Computed values

[LDA] 5-layer stack of BN in Ab Bc Ab Ba Ac stacking, sites lettered from the bottom, anions in capitals (remark: not checked against measurements): calculated band gap = 4.2 eV
[r2SCAN] cubic zinc-blende AlN with 4.17% of the cations substituted by Zn and 2.08% by Ta, stress-free, one quasi-random Al45Zn2TaN48 cell (remark: the same calculation in HSE06 missed its lab check): calculated band gap (counting any defect levels) = 2.3 eV
[r2SCAN+rVV10] the 180° domain wall on (11-20) in wurtzite GaN, the armchair inversion boundary, at -4% biaxial strain across the polar axis (remark: not checked against measurements; small changes of the gap are unreliable): calculated band gap (of a single domain, on the supercell's k-mesh) = 2.4 eV, calculated band gap (with the walls, on the supercell's k-mesh) = 2.5 eV, valence band edge relative to a single domain's = -0.03 eV, conduction band edge relative to a single domain's = 0.10 eV
[HSE06 on r2SCAN+rVV10 geometries] t-phase HfO2 (space group P42/nmc), clamped to the polar phase's (011) plane at +3% biaxial strain, in its own lowest orientation (remark: not checked against measurements; the tetragonal cell is distorted, and is tetragonal only on average): calculated band gap = 5.8 eV
[r2SCAN] ytterbium-doped ZrO2 in the polar Pca2_1 phase, Yb on 12.5% of cation sites with compensating V_O on 3.12% of O sites, stress-free, one quasi-random Zr28Yb4O62 cell (remark: not checked against measurements; 4f levels left out): calculated band gap (counting any defect levels) = 4.1 eV
[HSE06 on r2SCAN+rVV10 geometries] wurtzite GaN with Mg on 8.33% of the cation sites and Zr on 8.33% of the cation sites, (0001) film at +2% biaxial strain, one quasi-random Ga40Mg4Zr4N48 cell (remark: this method missed its lab check): calculated band gap (counting any defect levels) = 2.9 eV
[LDA] tetragonal (P42/nmc) HfO2 with Ca on 3.12% of the cation sites and compensating vacancies on 1.56% of the O sites, clamped to the polar phase's (001) plane at 0% biaxial strain, in its own lowest orientation, one quasi-random Hf31CaO63 cell (remark: not checked against measurements): calculated band gap (counting any defect levels) = 4.1 eV
[r2SCAN+rVV10] 180° ferroelectric domain wall lying in the (10-10) plane of wurtzite AgI, the zigzag inversion boundary IDB*, at -3% biaxial strain across the polar axis (remark: not checked against measurements; small changes of the gap are unreliable): calculated band gap (of a single domain, on the supercell's k-mesh) = 1.7 eV, calculated band gap (with the walls, on the supercell's k-mesh) = 1.6 eV, valence band edge relative to a single domain's = -0.03 eV, conduction band edge relative to a single domain's = -0.15 eV